With r2SCAN+SOC, we obtain for Pb3Ge2Sn (#44) a density of states within about 0.2 eV of the Fermi level of 0.186 states/eV per atom.
With DFT-PBEsol, we obtain for Sc2ZnSnO6 (R3) a lowest optical phonon at the zone centre (negative if imaginary) of 110.8 cm⁻¹, a mean electronic relative permittivity of 4.752, a long-wavelength refractive index (mean over directions) of 2.180 and a birefringence (extraordinary less ordinary index) of -0.058.
Calculations on Mg3ZnO4 (Cmmm) (+2.4% biaxial strain in the (001) plane) with MS1 yield an energy relative to the unstrained cell of 12.16 meV/atom and a mean in-plane stress, positive in tension of 8.170 GPa.
With DFT-r2SCAN, we obtain for InAl3P3As (Pmm2) a longest distance from In to its first shell of neighbours of 2.533 Å.
Calculations on Hf4TiS6Se4 (#156) with HSE06+D3(BJ) yield a theoretical smallest direct gap of 0.984 eV.
With PET-OMat-S (machine-learned potential), we obtain for Cs3Au2I (#71) an energy of formation of -0.78 eV per atom.
With DFT (LDA), we obtain for CdInAsS (#160) a shear modulus (Hill average) of 23.94 GPa, a Young's modulus (Hill average) of 63.82 GPa, an elastic constant C11 of 103.1 GPa, an elastic constant C12 of 47.97 GPa, an elastic constant C13 of 40.76 GPa and an elastic constant C33 of 108.5 GPa.
Calculations on Ca2MgNAs (P4/mmm) with DFT-PBEsol yield an energy of formation of -1.04 eV per atom.